Formula	System	Theory	Remark	Bond distance R(Br–Ti) [Å]	Br–W bond length to the surface [Å]	Vertical position with respect to the top non-H surface atom prior to adsorption [Å]
bare W(110)	Br atom (in Br2Ti; bonded to Ti, and to W of the surface; one of 2 alike) of reacted TiBr4 (split into Br2Ti (on W) and 2 × Br (on W)), coverage 0.88 per nm²	r2SCAN+rVV10	other products may be lower	2.50	2.72	2.8